Crystal, Space group, Functional, B0 [GPa], lab value
TaMo, P4/nmm, PET-OMAD-S (machine-learned potential), 216, -
gamma-CuI, F-43m, vdW-DF, 32, bulk modulus = 35.5 GPa